Computed values

crystal; symmetry; system; theory; remark; result
(100)-oriented TaNbN2 surface; Imm2, No. 44; 8.8 Å film; DFT (PBE); -; average DOS within approximately ±0.2 eV of the Fermi level 0.525 states/eV per atom
(010)-oriented orthorhombic copper germanium selenide surface; Imm2, No. 44; 17.8 Å film; DFT (PBEsol); doubtful; average DOS within approximately ±0.2 eV of the Fermi level 0.165 states/eV per atom
frohbergite (iron ditelluride); -; (001) surface, 7.8 Å film; DFT (PBE); doubtful; average DOS within approximately ±0.2 eV of the Fermi level 0.938 states/eV per atom
(100)-oriented CoNiGeSi surface; P21, No. 4; 9.0 Å film; DFT (PBEsol); -; average DOS within approximately ±0.2 eV of the Fermi level 0.609 states/eV per atom
(111)-oriented NaTl-type LiZn surface; -; 10.7 Å film; DFT (PBE); doubtful: the k-mesh, or the interpolation on it, may be too coarse; average DOS within approximately ±0.2 eV of the Fermi level 0.370 states/eV per atom
(110)-oriented β-cobalt monoaluminide surface; -; 12.1 Å film; DFT (PBE); -; average DOS within approximately ±0.2 eV of the Fermi level 0.545 states/eV per atom
AlTaCSi; R3m; (11-20) surface, 7.6 Å film; DFT (r2SCAN); -; average DOS within approximately ±0.2 eV of the Fermi level 0.191 states/eV per atom
(101)-oriented β-elemental tin surface; -; 11.3 Å film; DFT (PBE); -; average DOS within approximately ±0.2 eV of the Fermi level 0.467 states/eV per atom
MnFeCl4; C2/m, No. 12; sheet, 1 layer; rev-vdW-DF2; -; "average DOS within approximately ±0.2 eV of the Fermi level 0.662 states/eV per atom; spin polarisation in the vicinity of the Fermi level -99.99 %; largest local magnetic moment (spin contribution) 4.411 μB"
LaNiBN; P4/nmm; (100) surface, 3.8 Å film; DFT (r2SCAN); -; average DOS within approximately ±0.2 eV of the Fermi level 0.552 states/eV per atom
TiSSe; P3m1, No. 156; sheet, 5 layers; DFT (LDA); -; average DOS within approximately ±0.2 eV of the Fermi level 0.265 states/eV per atom
(100)-oriented PdNiGe2 surface; Pmn21, No. 31; 3.5 Å film; DFT (PBE); -; average DOS within approximately ±0.2 eV of the Fermi level 0.655 states/eV per atom
(11-20)-oriented SnCSi6 surface; R3m, No. 160; 7.5 Å film; DFT (PBEsol); -; average DOS within approximately ±0.2 eV of the Fermi level 0.204 states/eV per atom
MgPd; -; (110) film, about 9 Å thick, with In for the outermost Mg; DFT (PBE); doubtful; average DOS within approximately ±0.2 eV of the Fermi level 0.452 states/eV per atom
(100)-oriented SrPd2Ge2 surface; I4/mmm, No. 139; 8.7 Å film; DFT (r2SCAN); -; average DOS within approximately ±0.2 eV of the Fermi level 0.564 states/eV per atom
Fe5CoNi2; Cmm2; (010) surface, 5.8 Å film; DFT (PBEsol); -; "average DOS within approximately ±0.2 eV of the Fermi level 1.010 states/eV per atom; spin polarisation in the vicinity of the Fermi level -56.42 %; largest local magnetic moment (spin contribution) 2.891 μB"
(100)-oriented ZrTiGeSi3 surface; C2, No. 5; 6.5 Å film; DFT (PBE); -; average DOS within approximately ±0.2 eV of the Fermi level 0.595 states/eV per atom
CoAgSb2; P-3m1, No. 164; -; DFT (LDA); -; "average DOS within approximately ±0.2 eV of the Fermi level 0.644 states/eV per atom; average band velocity magnitude at EF 4.735 10⁵ m/s; arithmetic mean of the Voigt and Reuss shear moduli 39.60 GPa; VRH-averaged elastic modulus E 106.2 GPa; elastic tensor component C11 166.9 GPa; elastic tensor component C12 89.94 GPa"
HfZrNiP; P21/m, No. 11; -; DFT (PBE); -; average DOS within approximately ±0.2 eV of the Fermi level 0.720 states/eV per atom
(110)-oriented CsCl-type ruthenium monoaluminide surface; -; 6.3 Å film; DFT (r2SCAN); -; average DOS within approximately ±0.2 eV of the Fermi level 0.801 states/eV per atom
RhSn; P213; (001) surface, 5.1 Å film; DFT (PBEsol); -; average DOS within approximately ±0.2 eV of the Fermi level 0.507 states/eV per atom
TiNiGa; P-62m, No. 189; -; PW91; -; average DOS within approximately ±0.2 eV of the Fermi level 0.602 states/eV per atom
(110)-oriented zinc-blende tantalum(IV) carbide surface; -; 5.1 Å film; rev-vdW-DF2; -; average DOS within approximately ±0.2 eV of the Fermi level 0.261 states/eV per atom
(10-10)-oriented MoRuP surface; P-62m, No. 189; 10.5 Å film; r2SCAN+rVV10; -; average DOS within approximately ±0.2 eV of the Fermi level 0.849 states/eV per atom
Ge5Si2C; P3m1; (11-20) surface, 5.7 Å film; DFT (PBEsol); doubtful; average DOS within approximately ±0.2 eV of the Fermi level 0.196 states/eV per atom
(110)-oriented B2 CoFe surface; Pm-3m, No. 221; 10.1 Å film; DFT (PBE); -; "average DOS within approximately ±0.2 eV of the Fermi level 0.646 states/eV per atom; spin polarisation in the vicinity of the Fermi level -48.76 %; largest local magnetic moment (spin contribution) 2.895 μB"
TaGaAs; C2, No. 5; -; DFT (LDA); -; average DOS within approximately ±0.2 eV of the Fermi level 0.420 states/eV per atom
(110)-oriented VPdNi surface; Imm2, No. 44; 8.6 Å film; DFT (PBEsol); -; average DOS within approximately ±0.2 eV of the Fermi level 1.246 states/eV per atom
(11-20)-oriented tantalum monophosphide surface; P-6m2, No. 187; 6.6 Å film; DFT (PBEsol); doubtful; average DOS within approximately ±0.2 eV of the Fermi level 0.355 states/eV per atom
WNbSi4; -; (001) film, about 12 Å thick, with As for the outermost Si; DFT (PBEsol); -; average DOS within approximately ±0.2 eV of the Fermi level 0.457 states/eV per atom
ZrWC2; P-6m2; -; DFT (PBEsol); -; "average DOS within approximately ±0.2 eV of the Fermi level 0.642 states/eV per atom; average band velocity magnitude at EF 3.099 10⁵ m/s"
TaW; C2/m, No. 12; -; DFT (PBEsol); -; average DOS within approximately ±0.2 eV of the Fermi level 0.663 states/eV per atom